Al2Ti5N3 in R-3m, (01-18) surface by r²SCAN → work function φ 3.5 eV
hafnium titanium nitride HfTiN in P3m1 by PBEsol → magnetization M 0.0 μB per atom
Ge$_{2}$VO$_{6}$ in C2/c by r2SCAN+U → frequency of the lowest-lying optical mode 74 1/cm
intermetallic BaAu$_{3}$Bi$_{3}$ in P6$_{3}$/m by r2SCAN+rVV10 → bulk modulus B 53 GPa
Y$_{6}$TeO$_{12}$ in R$\bar{3}$ by Boltzmann equation in the hybrid HSE06 → wave-like tunneling fraction of κ$_{L}$ at 300 K from the Boltzmann transport equation with HSE06 7.26 %, HSE06 anisotropy ratio (max/min) of the lattice thermal conductivity at 300 K 1.28, HSE06 lattice thermal conductivity along the least conductive direction at 300 K 5.38 W/m·K, average frequency-normalised phonon broadening at 300 K at the HSE06 level 1.8 %, orientationally averaged κ$_{ph}$ at T = 300 K from the BTE with HSE06 force constants 5.88 W/m·K
MoN in P63/mmc, (20-21) surface by r²SCAN → surface energy 2.2 J/m²
hexagonal ZrO in P$\bar{6}$2m, (11$\bar{2}$2)-oriented surface by r²SCAN → surface energy 1.8 J/m²
strontium calcium phosphide SrCa$_{2}$P$_{2}$ in P$\bar{3}$m1 by ensemble Monte Carlo (on r2SCAN's valleys corrected by HSE06) → μ$_{e}$ along the field (Monte Carlo, 600 K) 12 cm2/V·s, average energy per electron at 600 K in an electric field of 100 kV/cm 0.090 eV, 600 K electron v$_{avg}$ from x = 0 to 50 nm under an applied field of 100 kV/cm 0.12 10⁷ cm/s, drift velocity of electrons at 600 K in an electric field of 100 kV/cm 0.12 10⁷ cm/s